Task: estimate the HSE06 hybrid DFT result for orthorhombic KVO2(HPO4) (Pbca, no. 61).
Answer: calculated smallest direct gap 3.83 eV and calculated band gap with SOC 3.83 eV

Task: estimate the r2SCAN+rVV10 result for monoclinic FrAt2 (C2/m, no. 12).
Answer: calculated smallest direct gap 1.17 eV, calculated band gap with SOC 0.92 eV and calculated minimum direct band gap with spin-orbit coupling 0.92 eV